bare amorphous InGaZnO4, reaction H2 → H* + H* (dissociative adsorption), 1.16 nm² cell | r²SCAN+rVV10 (remark: a product with both H on O may be much lower; one patch of a glass that a learned potential made) | d(H–O) of the new bond in the product 0.97 Å | d(H–Zn) of the new bond in the product 1.55 Å